At the r2SCAN+rVV10 level, HF/m-HfO₂(1̄11) at a coverage of 5.3 HF per nm², starting from the clean surface (1.31 nm² cell) (remark: a rebuilt layer, which a real surface needn't reach; from a provisional projection) shows a mean ICOHP in the starting surface of the oxygen–hafnium back bonds that remain intact, surface O subsequently bonded to 2 added H of -6.98 eV and a final-state average ICOHP of the unbroken back bonds to Hf of surface O atoms having 2 added H neighbors of -3.49 eV.